First-principles data

Task: estimate the r2SCAN result for Cs2NbI6 in Fm-3m (remark: doubtful: a missing or small moment may come from starting with too little spin, or none).
Answer: D(E) averaged from about 0.2 eV below to about 0.2 eV above E_F 1.157 states/eV per atom

Q: What does LDA give for A15 Ta3Au?
A: The D(E) averaged from about 0.2 eV below to about 0.2 eV above E_F is 1.493 states/eV per atom.

Q: What does HSE06 give for Ga1 Hf4 In1 N2 in P-6m2, #187?
A: The D(E) averaged from about 0.2 eV below to about 0.2 eV above E_F is 0.231 states/eV per atom.

Task: estimate the PBEsol result for Cr1 Mn1 W2 in Fm-3m, #225 (keeping the Nb2CrMn lattice).
Answer: D(E) averaged from about 0.2 eV below to about 0.2 eV above E_F 0.902 states/eV per atom, mean magnitude of the group velocity on the Fermi surface 3.047 10⁵ m/s, near-E_F spin polarization 12.23 %, shear modulus (VRH average) 102.8 GPa, Young's modulus (Voigt–Reuss–Hill average) 268.4 GPa and elastic constant C11 383.0 GPa

Task: estimate the HSEsol result for Ir1 Mn8 in I4/mmm, #139 (keeping the IrNi8 lattice).
Answer: D(E) averaged from about 0.2 eV below to about 0.2 eV above E_F 0.845 states/eV per atom

Task: estimate the SCAN result for MnCo2Ni5 in Cmmm.
Answer: D(E) averaged from about 0.2 eV below to about 0.2 eV above E_F 0.801 states/eV per atom, near-E_F spin polarization -62.02 % and max. atomic spin moment m_s 3.418 Bohr magnetons

Q: What does PBEsol give for Ba1 Pt1 Si3 in I4mm, #107 (-4.5% (001) biaxial strain, out-of-plane dimension fixed)?
A: The D(E) averaged from about 0.2 eV below to about 0.2 eV above E_F is 0.281 states/eV per atom, the strain energy per atom is 65.13 meV atom⁻¹ and the mean in-plane stress (negative in compression) is -13.44 GPa.

Q: What does PBEsol give for Sc4SiGe3 in Cm?
A: The D(E) averaged from about 0.2 eV below to about 0.2 eV above E_F is 0.502 states/eV per atom, the shear modulus (VRH average) is 66.52 GPa, the Young's modulus (Voigt–Reuss–Hill average) is 163.6 GPa, the ν_VRH is 0.230, the longitudinal acoustic velocity (polycrystalline average) is 6.269 km s⁻¹ and the transverse sound velocity v_t of the polycrystalline aggregate is 3.714 km s⁻¹.

Task: estimate the LDA result for Al1 Ir3 in I4/mcm, #140 (P = 10 GPa).
Answer: D(E) averaged from about 0.2 eV below to about 0.2 eV above E_F 0.773 states/eV per atom

Q: What does optB88-vdW give for Ag1 Cu5 P1 in P4/mmm, #123 (strained +6.75% in shear between [110] and [001])?
A: The D(E) averaged from about 0.2 eV below to about 0.2 eV above E_F is 0.337 states/eV per atom, the strain energy per atom is 5.783 meV atom⁻¹ and the shear stress component is 1.949 GPa.

Q: What does PBEsol+D3 give for Sr in Im-3m?
A: The D(E) averaged from about 0.2 eV below to about 0.2 eV above E_F is 1.169 states/eV per atom and the mean magnitude of the group velocity on the Fermi surface is 2.884 10⁵ m/s.

Task: estimate the rev-vdW-DF2 result for Hf1 S1 Se5 Sn2 in Cm, #8 (keeping the Sn2PtSe5S lattice).
Answer: D(E) averaged from about 0.2 eV below to about 0.2 eV above E_F 0.123 states/eV per atom

Q: What does OFR2 give for D1a WNi4 (+3% (110) biaxial strain, out-of-plane dimension fixed)?
A: The D(E) averaged from about 0.2 eV below to about 0.2 eV above E_F is 1.025 states/eV per atom.

Q: What does PBEsol give for FeCo2Si in P4/mmm?
A: The D(E) averaged from about 0.2 eV below to about 0.2 eV above E_F is 0.793 states/eV per atom, the mean magnitude of the group velocity on the Fermi surface is 2.595 10⁵ m/s, the near-E_F spin polarization is -53.44 %, the shear modulus (VRH average) is 93.32 GPa, the Young's modulus (Voigt–Reuss–Hill average) is 246.4 GPa and the elastic constant C11 is 378.7 GPa.

Task: estimate the PBEsol result for Pd1 Pt4 in C2/m, #12 (uniaxial [010] strain of +1%).
Answer: D(E) averaged from about 0.2 eV below to about 0.2 eV above E_F 1.830 states/eV per atom, strain energy per atom 0.824 meV atom⁻¹ and uniaxial normal stress (compression negative) 1.662 GPa

Q: What does WC give for Co2 Ni1 Sn1 in P4/mmm, #123?
A: The D(E) averaged from about 0.2 eV below to about 0.2 eV above E_F is 1.323 states/eV per atom, the mean magnitude of the group velocity on the Fermi surface is 1.520 10⁵ m/s, the near-E_F spin polarization is -75.11 % and the max. atomic spin moment m_s is 1.008 Bohr magnetons.

Q: What does GW (G0W0@PBEsol) give for Pd1 Pt7 in Fm-3m, #225 (P = 12 GPa)?
A: The D(E) averaged from about 0.2 eV below to about 0.2 eV above E_F is 1.649 states/eV per atom.

Task: estimate the r2SCAN result for As3 Ge1 In1 Zn1 in Cm, #8 (+3% (001) biaxial strain, out-of-plane dimension fixed).
Answer: D(E) averaged from about 0.2 eV below to about 0.2 eV above E_F 0.024 states/eV per atom, strain energy per atom 19.07 meV atom⁻¹ and mean in-plane stress (negative in compression) 3.942 GPa

Q: What does mTASK give for MnFeZrGe2 in I-4m2 (at 3 GPa)?
A: The D(E) averaged from about 0.2 eV below to about 0.2 eV above E_F is 0.357 states/eV per atom, the near-E_F spin polarization is -28.15 % and the max. atomic spin moment m_s is 3.482 Bohr magnetons.

Q: What does r²SCAN-L give for Cu6 Sn1 in R-3m, #166?
A: The D(E) averaged from about 0.2 eV below to about 0.2 eV above E_F is 0.299 states/eV per atom.

Q: What does PBEsol give for Ta2Ru in C2/m (+2.4% uniaxial strain along [100])?
A: The D(E) averaged from about 0.2 eV below to about 0.2 eV above E_F is 0.685 states/eV per atom, the strain energy per atom is 5.148 meV atom⁻¹ and the uniaxial normal stress (compression negative) is 4.262 GPa.

Q: What does LDA give for copper(II) oxide (CuO) in P42/mmc, #131?
A: The D(E) averaged from about 0.2 eV below to about 0.2 eV above E_F is 0.549 states/eV per atom and the mean magnitude of the group velocity on the Fermi surface is 3.041 10⁵ m/s.

Task: estimate the r²SCAN+rVV10 result for Co3 Zn4 in R-3m, #166 (remark: doubtful: the cells may differ in a second way, such as a distortion that only some of them made, so their differences needn't come from the stated change).
Answer: D(E) averaged from about 0.2 eV below to about 0.2 eV above E_F 0.543 states/eV per atom

Task: estimate the LDA result for C1 N1 Ti1 Zr1 in P4/mmm, #123.
Answer: D(E) averaged from about 0.2 eV below to about 0.2 eV above E_F 0.290 states/eV per atom and mean magnitude of the group velocity on the Fermi surface 6.757 10⁵ m/s